DFT results

GaCoPt2 in I4/mmm, No. 139 by r2SCAN → unsigned on-site spin magnetic moment (Pt, w/ SOC) 0.15 Bohr magnetons, unsigned on-site spin magnetic moment (Co, w/ SOC) 2.02 Bohr magnetons, net spin magnetic moment including spin–orbit interaction 2.18 μB per formula unit
Al4Pt3PdSr2 in P-4m2, No. 115 by r2SCAN → ⟨V_Bader⟩(Sr) 17.7 Å³, ⟨V_Bader⟩(Pd) 25.0 Å³, ⟨V_Bader⟩(Pt) 34.7 Å³, ⟨V_Bader⟩(Al) 8.3 Å³
ThPbCl6 in R-3, No. 148 by r2SCAN+rVV10 → energy above hull (E_hull) 73 meV atom⁻¹, cohesive energy (E_coh) 4.26 eV per atom, calculated density 4.38 g/cm^3, formation energy with SOC -2.053 eV per atom
InZn2Pt4Hf in P4/mmm, No. 123 by r2SCAN → N(E_F) with SOC 0.26 per eV per atom
C12H8CoN2O6 in C2/c, No. 15 by r2SCAN+rVV10 → bulk elastic modulus 25 GPa
SrAl4O7 in C2/c by GW (G₀W₀@r2SCAN) → theoretical E_g 7.0 eV; vs experiment: SrAl4O7 (C2/c): optical gap = 5.11 eV (powder, doped with 15% Dy3+, combustion synthesis, UV absorption)
AlCoTi in Pnma, No. 62 by r2SCAN → Ti 3d orbital occupancy per atom 2.9, occupied Ti 3d band centre relative to E_F -2.06 eV, Co 3d orbital occupancy per atom 8.0, occupied Co 3d band centre relative to E_F -1.99 eV, Al 3p orbital occupancy per atom 2.5, occupied Al 3p band centre relative to E_F -3.35 eV
Fe2Ca2Si2N in C2/m, No. 12 by r2SCAN → N(E_F) 0.36 per eV per atom
IrBiBa2O6 in P-1, No. 2 by r2SCAN shifted to the HSE06 gap → refractive index extrapolated to infinite wavelength 3.07, electronic dielectric constant 9.45, real part of the complex refractive index at 589 nm 2.37, static electronic birefringence 0.685, optical birefringence at 589 nm 0.731, photon energy at which the direct absorption coefficient reaches 1 μm⁻¹ 1.31 eV
Zn4Rh5Mg in P4/mmm, No. 123 by r2SCAN → ε″ (interband, 0.5 eV) 49, ε″ (interband, 0.75 eV) 21, ε″ (interband, 1 eV) 16, ε″ (interband, 1.25 eV) 9.9, ε″ (interband, 1.5 eV) 8.0, ε″ (interband, 2 eV) 9.6
SnAgPd6 in P4/mmm, No. 123 by r2SCAN → optical absorption per unit volume of a small spherical particle in water between 400 and 700 nm 19 μm²/μm³, optical absorption per unit volume of a small spherical particle in water between 700 and 1350 nm 5.2 μm²/μm³
Ta5Nb4Rh in P4/mmm by r2SCAN → ρλ along the worst axis 15.6 ×10⁻¹⁶ Ω m²